crystal & system & method & remark & thermochemical threshold energy at 0 K [eV] \\
\hline
dissociative electron attachment to gas-phase C3F6 producing C2F3⁻ and CF3 & parent molecule: hexafluoropropene & r²SCAN-D4//ωB97X-D3(BJ) & not checked against measurements & 2.27 \\